Calculated properties

Within HSE06 ΔSCF on r2SCAN+rVV10 geometries, an O atom (in C2F3O2; bonded to C, and to Zr of the surface; one of 2 alike) of reacted CF3COOH (split into C2F3O2 (on Zr) and H (on O)) on clean monoclinic ZrO₂(-111) surface (coverage 0.75 per nm²) (remark: its lab check passed, but had no case like this; other products may be lower) is found to have a binding energy Eb of the oxygen 1s level with respect to the vacuum level of the surface without adsorbates (calibrated to one measured line) of 537.43 eV and an O 1s core-level shift with respect to the substrate line of 2.26 eV.
Within CCSD(T)//ωB97X-D3(BJ), the gas-phase ion-pair formation e⁻ + PdCp(NH2) → PdCp⁺ + NH2⁻ + e⁻ (remark: not checked against measurements; some of this molecule's thresholds have a large triples correction) is found to have a thermodynamic energy threshold E_thr at 0 K of 8.70 eV.
Within DD-r2SCAN, substitutional carbon on the oxygen site paired with substitutional silicon on the hafnium site (C(O)–Si(Hf)) in monoclinic HfO₂ (on the O site with 4 Hf neighbours at a mean 2.20 Å, net spin 1 μB at charge -1 and 0 μB at charge -2) (remark: one charge is never the lowest (negative U); such values missed their lab check) is found to have a vertical emission energy for recombination of a conduction band electron with the defect in charge state -1 of 1.53 eV and a vertical optical transition energy for electron ionization at q = -2 of 3.75 eV.
an O vacancy close to the o-Hf₀.₅Zr₀.₅O₂(100)/a-Al₂O₃ heterointerface (2.8 Å into the orthorhombic Hf0.5Zr0.5O2 from interface 2, at a site bonded to 2 Hf + 2 Zr) was studied in r²SCAN (remark: one site in one model; shallow levels aren't counted), where its most stable charge state for EF at the valence band maximum of orthorhombic Hf₀.₅Zr₀.₅O₂ equals 2 e and its stable charge state with the Fermi level at the CBM of orthorhombic Hf₀.₅Zr₀.₅O₂ equals -1 e.
Within r²SCAN, an In atom (bonded to 5 O; 3.16 Å from the defect) at interstitial H (charge -1; as a hydroxyl; nearest metals Ga at 2.5 Å, Ga at 2.6 Å, In at 2.7 Å, In at 3.2 Å and Ga at 3.2 Å) in amorphous In-Ga oxide (In:Ga = 1:2) (remark: such values missed their lab check, which had only other elements; a learned potential made the glass; metals trap two of the electrons, and in HSE06 such forms are almost never as stable as charge +1) is found to have a ¹¹⁵In quadrupole coupling C_Q (eQV_zz/h) of 241 MHz and an electric field gradient asymmetry parameter of 0.55.
Within RPBE//rev-vdW-DF2, the reaction CH3CH2OH* → CH3CH2O* + H* on Mo(110) precovered with 3.6 PF3 per nm² (1.12 nm² cell) (remark: not checked against measurements) is found to have a ΔrE for separately adsorbed species of -1.02 eV.
Within ωB97X-D3(BJ), gaseous Ti(CH3)Cl2I is found to have a dipole moment of 1.67 D.
Within HSE06 ΔSCF on r2SCAN geometries, an In atom (neighbours O at 2.18, 2.23, 2.24, 2.25 and 2.30 Å; H at 1.77 Å; nearest metal Zn at 2.96 Å; 1.77 Å from the defect) at interstitial H (charge -1; as H on metal; nearest metals In at 1.8 Å, In at 1.9 Å, In at 2.8 Å, Ga at 3.1 Å and In at 3.5 Å) in amorphous indium gallium zinc oxide with an atomic ratio of In:Ga:Zn = 5:1:6 (remark: not checked against measurements; a learned potential made the glass; usually not the lowest form at this charge; includes a lasting rearrangement of the glass; without the cell's charged background, about 0.2 eV higher per unit of positive charge) is found to have an In 3d BE shift vs. mean In BE of the defect-free film of -0.31 eV.
Bi on Al's site in Al3Sc in Pm-3m was studied in RPBE on r2SCAN geometries (remark: not checked against measurements), where its solution energy of Bi relative to bulk Bi and bulk Al equals 1.71 eV.
A C atom (in C2H6NSi; bonded to 3 H and N) of the adsorbed product of the step O-SiH(NMe2)2* → O-SiH(NMeCH2)* + HNMe2 (earlier: SiH(NMe2)3 binds at O-H and loses NMe2 as HNMe2) on amorphous SiO₂ with 4.1 OH groups/nm² (coverage 0.69 per nm²) was studied in r2SCAN ΔSCF on r2SCAN+rVV10 geometries (remark: not checked against measurements; one small patch, and a learned potential made the glass; the surface is metastable, as it has a lower form; the product may have lower forms), where its C 1s core-level shift (CLS) referenced to C with 3 H and one N as bonded neighbors in the free tris(dimethylamino)silane (3DMAS) molecule equals 0.25 eV.
Within optB88-vdW//rev-vdW-DF2, the reaction ZrCl₄* + SiCl₃* → ZrCl₃* + SiCl₄* on Si-terminated ZrSi₂(021) (axes c < a < b) (remark: the same calculation in rev-vdW-DF2 missed its lab check; close to its periodic image, so may depend on the cell's size; a lower path, on which other bonds change too, may exist; further bonds break past the saddle) is found to have an activation barrier from reactants adsorbed at infinite separation of 1.51 eV.
A Zn atom (bonded to 4 O; to 3 O without the defect; 3.67 Å from the defect) at an O vacancy (charge 0; the missing O was bonded to 2 Ga and 1 Zn; nearest metals Ga at 1.5 Å, Ga at 1.7 Å, Ga at 3.5 Å, Ga at 3.6 Å and Zn at 3.6 Å) in gallium zinc oxide (amorphous, 1 Ga per 1 Zn) was studied in r²SCAN (remark: not checked against measurements; a learned potential made the glass; includes a lasting rearrangement of the glass; with the core hole its sign may differ), where its Zn 1s binding energy shift in the initial-state approximation, relative to the Zn mean in the pristine film equals -0.08 eV and its defect-induced initial-state shift in the Zn 1s binding energy of the same atom equals -0.77 eV.
Within rev-vdW-DF2, adsorbed CH₃CHCHC on the Mo–Si-terminated t-MoSi₂(110) surface (t = tetragonal) is found to have a d_min(C–Si), adsorbate C to surface Si of 1.88 angstrom, a d_min(C–Mo), adsorbate C to surface Mo of 2.30 angstrom, a longest C-C bond length in the adsorbate of 1.50 angstrom and an intramolecular C–H bond length of the adsorbed species of 1.10 angstrom.
Within r²SCAN, substitutional titanium on the boron site (Ti(B)) in cubic BAs (net spin 0 μB at charge +1 and 1 μB at charge 0, in a metastable form at charge +1) is found to have a ΔQ (+1/0) of 0.57 amu^½ Å and a maximum atomic displacement between charge states +1 and 0 of 0.02 angstrom.
P substituting for Ni at the (111) twin boundary in MnP-type NiSi (0.88 solute atoms per nm²) was studied in LAK + Landauer transport (remark: the same calculation in r2SCAN missed its lab check on pure metals' clean boundaries; may not be converged), where its solute-induced increase in specific grain boundary resistance equals -0.16 fΩ m², its RA equals 1.47 fΩ m², its average reflection probability R equals 47.1 % and its Landauer conductance per unit area equals 0.3209 ×10¹⁵ S/m².
Within PBEsol, the band of the bend of OH bonded to Ga and In (the higher in wavenumber of 2 such; one mode per cell) at the reacting site before the step O-H* + HfCl4 → O-HfCl3* + HCl on amorphous InGaZnO₄ with 6.9 OH/nm² (1.2 nm² cell) (remark: not checked against measurements; one small patch, and a learned potential made the glass; rough, from few k-points) is found to have an in-plane IR intensity per cell (x + y) of 130 km/mol.
Within HSE06, Be on Ga's site next to Zr on Ga's site in β-Ga2O3 in C2/m (in its lowest form at each charge) (remark: not checked against measurements) is found to have a relaxation volume ΔV_rel of the 0 charge state of -0.8 Å^3, a biaxial strain coefficient of the formation energy, (001) plane, tensile strain positive, charge state q = 0 of -1 meV/% and a dE_f/dε (uniaxial stress ∥ [100], tensile ε > 0, q = 0) of -6 meV/%.
Within HSE06 on r2SCAN geometries, a Zn atom (bonded to 4 O at 1.94 to 2.03 Å) in amorphous indium gallium zinc oxide with an atomic ratio of In:Ga:Zn = 1:3:2 (defect-free, quenched sample 8) (remark: such values missed their lab check; a learned potential made the glass) is found to have a C_Q (e²qQ/h) of ⁶⁷Zn of -9.5 MHz.
Cu growth on Cu(111) by thermal ALD from Cu(cyclopentadienyl)(P(CH₃)₃) and then N₂H₄ (doses: 10 Pa for 2 s then 100 Pa for 10 s, with 5 s purges) was studied in a mean-field microkinetic model on optB88-vdW//rev-vdW-DF2 (worse than guessing on published processes) (remark: this model missed its lab check; the precursor already loosens a ligand as it lands; the model has no sink for the precursor's carbon, so any that stays limits growth; no growth of Cu; that may be false, as this functional puts deposition too far uphill), where its net growth per cycle of copper at a deposition temperature of 100 °C equals 0.00 atoms/nm².
Within rev-vdW-DF2, CH₃ adsorption on CoSi(100) terminated by both Co and Si, bearing 1.9 preadsorbed ethylcyclopentadienyl ligands per nm² (1.56 nm² cell) (remark: this method missed its lab check on clean surfaces; the clean surface's cell may differ in width) is found to have an adsorption energy penalty vs. the clean surface (positive = weaker binding) of 0.06 eV.
Within B3LYP-D4/C-PCM, the aqueous cleavage of the Ge-Si bond of GeH2(SiH3)-SiH3 (a cluster model of SiGe) by HF (no further explicit waters, etchant at 1 mol/L, direct path with no adduct) (remark: this method missed its lab check; ωB97M-V's barriers for Ge and SiGe are far above those from measured etch rates) is found to have a Gibbs free energy at 25 °C of the upper point relative to the lower point (points taken from the ωB97M-V barrier) of 185.3 kJ/mol.
Within DD-r2SCAN, substitutional sodium on the copper site paired with the hydrogen interstitial (Na(Cu)–Hᵢ) in Cu₂O in Pn-3m (in its lowest form at each charge) (remark: not checked against measurements) is found to have a relaxation volume ΔV_rel of the 0 charge state of 9.0 Å^3.
An O atom (bonded to 3 In and 1 Ga; 3.15 Å from the defect) at interstitial H (charge -1; as a hydroxyl; nearest metals In at 2.6 Å, In at 2.6 Å, In at 2.8 Å, In at 2.9 Å and Zn at 2.9 Å) in amorphous In-Ga-Zn oxide (In:Ga:Zn = 10:1:1) was studied in r²SCAN (remark: such values missed their lab check; a learned potential made the glass; metals trap two of the electrons, and in HSE06 such forms are almost never as stable as charge +1; includes a lasting rearrangement of the glass), where its nuclear quadrupole coupling constant C_Q of ¹⁷O equals -3.07 MHz and its electric field gradient asymmetry parameter equals 0.63.
A C atom (in CHO2; bonded to H and 2 O) of the adsorbed product of the step OH* + HCOOH → O2CH* + H2O on ZnO(0001) (wurtzite, hydroxylated, 5.6 bridging OH/nm²) (coverage 0.92 per nm²) was studied in r2SCAN ΔSCF on r2SCAN+rVV10 geometries (remark: not checked against measurements; the slab has an unscreened polarization field; the product may have lower forms; less sure, as electrons probably drifted into a level that the hole pulls down), where its C 1s core-level binding energy shift ΔEB referenced to C coordinated by H and 2 O in the free HCOOH molecule equals -3.90 eV and its final-state effect on the C 1s BE shift, referenced to C bonded to H and 2 O in the gas-phase HCOOH molecule equals -2.47 eV.